amorphous SiO2 with 4.1 OH per nm², reaction O-[C3H9Si]* + GaCl3 → O-GaCl2* + [C3H9Si]Cl at a full inhibitor layer of (dimethylamino)trimethylsilane (bound by SiMe3(NMe2) + H* → SiC3H9* + C2H7N; 2.8 per nm²), less one molecule per cell,, 1.45 nm² cell by r²SCAN+rVV10 (remark: one patch of a glass that a learned potential made; the slab has a lower form) → reacting Si-Cl distance at the transition state 2.64 Å, reacting Ga-O distance at the transition state 1.86 Å, reacting Si-O distance at the transition state 2.37 Å, reacting Ga-Cl distance at the transition state 2.21 Å
amorphous Al2O3 with 7.2 OH/nm², reaction O-[C3H9Si]* + WOCl4 → O-WOCl3* + [C3H9Si]Cl at a full inhibitor layer of (dimethylamino)trimethylsilane (bound by SiMe3(NMe2) + H* → SiC3H9* + C2H7N; 2.7 per nm²), less one molecule per cell,, in-plane cell area 1.11 nm² by r²SCAN+rVV10 (remark: one patch of a glass that a learned potential made; the slab has a lower form) → reacting Si-Cl distance at the transition state 2.58 Å, reacting W-O distance at the transition state 1.96 Å, reacting Si-O distance at the transition state 2.01 Å, reacting W-Cl distance at the transition state 2.52 Å